DFT results

| Formula | Symmetry | System | Method | Work function Φ [eV] |
|---|---|---|---|---|
| B27 TiSi | - | (210) slab, outermost layer Si, subsurface Ti | DFT (r2SCAN) | 4.43 |
| Ba<sub>6</sub>Ge<sub>5</sub>N<sub>2</sub> | Pmmn | (001) slab, outermost layer 2 Ba, subsurface Ge | DFT (r2SCAN) | 1.56 |
| U<sub>4</sub>Tc<sub>7</sub>Ge<sub>6</sub> | Im-3m | (100) slab, outermost layer Ge, subsurface U<sub>4</sub>Tc<sub>2</sub> | DFT (r2SCAN) | 3.83 |
| MnRhGe | Ima2 | (110) slab, outermost layer Mn, subsurface Rh | DFT (r2SCAN) | 4.15 |
| BaNi<sub>9</sub>P<sub>5</sub> | P6<sub>3</sub>/mmc | (0001) slab, outermost layer a half-occupied layer of Ba, subsurface P | DFT (r2SCAN) | 3.38 |
| gamma′-Fe4N | Pm-3m | (111) surface, ending in 4 Fe over N | DFT (r2SCAN) | 4.72 |
| Mo3Se4 | R-3 | (01-12) surface, ending in Se over Se and Mo | DFT (r2SCAN) | 5.41 |
| beta-V2N | P-31m | (11-21) surface, ending in N over 3 V | DFT (r2SCAN) | 4.22 |
| CaPd3P | Aea2 | (011) surface, ending in Pd over 2 Pd, Pd and PdP | DFT (r2SCAN) | 4.40 |
| Sr2CoZnN | P4/mmm | (110) surface, ending in half a plane of Sr over CoZnN | DFT (r2SCAN) | 2.50 |
| LaMgGa | P-62m | (10-10) slab, outermost layer La, subsurface Ga | DFT (r2SCAN) | 2.71 |
| Ti<sub>3</sub>Ga<sub>2</sub>Al | Cmmm | (001) slab, outermost layer Ga<sub>2</sub>Al, subsurface 3 Ti | DFT (r2SCAN) | 4.15 |
| La<sub>2</sub>Pt<sub>3</sub>Al<sub>4</sub>Si<sub>2</sub> | Cmmm | (001) slab, outermost layer Pt<sub>2</sub>Al<sub>2</sub>Si<sub>2</sub>, subsurface La<sub>2</sub>PtAl<sub>2</sub> | DFT (r2SCAN) | 4.89 |
| AuIn<sub>4</sub>S<sub>3</sub> | Pmmn | (010) slab, outermost layer a half-occupied layer of In, subsurface S | r2SCAN+rVV10 | 4.91 |
| Ag<sub>3</sub>Sn<sub>2</sub>Ge<sub>3</sub>P<sub>6</sub> | I-43m | (110) slab, outermost layer a half-occupied layer of Ag, subsurface Ge<sub>2</sub>P<sub>3</sub> | DFT (r2SCAN) | 5.12 |
| Sc3HfAl8 | R3m | (10-11) surface, ending in Al over Sc, 3 Al and Hf | DFT (r2SCAN) | 3.97 |
| CaCo<sub>2</sub>Ga<sub>3</sub> | Cmcm | (100) slab, outermost layer a half-occupied layer of CaGa, subsurface Ga | DFT (r2SCAN) | 3.06 |
| MgRuO<sub>4</sub> | Pnc2 | (100) slab, outermost layer Mg, subsurface O | DFT (r2SCAN) | 3.82 |
| D019 Fe3Ga | P63/mmc | (10-10) surface, ending in FeGa over 2 Fe | DFT (r2SCAN) | 4.62 |
| Cu2Sb-type MnAlGe | P4/nmm | (001) surface, ending in Al over Ge | DFT (r2SCAN) | 4.64 |
| Zr<sub>9</sub>Pt<sub>11</sub> | I4/m | (101) slab, outermost layer ZrPt, subsurface Zr | DFT (r2SCAN) | 3.67 |
| MnV<sub>3</sub>(PO<sub>4</sub>)<sub>4</sub> | Pm | (011) slab, outermost layer O, subsurface O, P, 2 O and V | DFT (r2SCAN) | 6.15 |
| ThRh<sub>4</sub>B<sub>4</sub> | P4<sub>2</sub>/nmc | (001) slab, outermost layer Th, subsurface Rh<sub>2</sub>B<sub>2</sub> | DFT (r2SCAN) | 2.11 |
| Ca<sub>2</sub>CoRhSn<sub>4</sub> | Amm2 | (001) slab, outermost layer Ca, subsurface 2 Sn and Rh | DFT (r2SCAN) | 2.87 |
| YAu2GaAl | P4/nmm | (112) surface, ending in AuGa over Y2Au2Al2 | DFT (r2SCAN) | 4.17 |
| 2H-AgNiO2 | P63/mmc | (10-11) surface, ending in half a plane of Ni over O | DFT (r2SCAN) | 4.93 |
| Ba<sub>2</sub>RhPdIn<sub>6</sub> | Immm | (010) slab, outermost layer 2 In, subsurface Ba<sub>2</sub>RhPdIn<sub>2</sub> | DFT (r2SCAN) | 3.64 |
| YNi<sub>2</sub>Si<sub>2</sub> | I4/mmm | (101) slab, outermost layer Y, subsurface Ni | DFT (r2SCAN) | 2.41 |
| La<sub>3</sub>InO<sub>3</sub> | C2/m | (010) slab, outermost layer La<sub>3</sub>InO<sub>3</sub>, subsurface La<sub>3</sub>InO<sub>3</sub> | DFT (r2SCAN) | 2.15 |
| AuCu3-type ScIn3 | Pm-3m | (110) surface, ending in ScIn over 2 In | DFT (r2SCAN) | 3.77 |
| Y3Mg2Ir2PdZn | Amm2 | (001) surface, ending in half a plane of Zn over 2 Y | DFT (r2SCAN) | 2.82 |
| Ca<sub>2</sub>SnGe<sub>2</sub> | P4/mbm | (100) slab, outermost layer Ca, subsurface Ge | DFT (r2SCAN) | 3.04 |